a normal As–As bond in the vicinity of the GaAs(001)/Al2O3 interface (GaAs with As termination) (d = 1.0 Å into GaAs, interface 1: upper As-term. GaAs(001)/Al2O3) was studied in HSE06 hybrid DFT (remark: one site in one model; shallow levels aren't counted), where its charge state with the lowest formation energy at every Fermi level in the GaAs gap equals 0.00 e.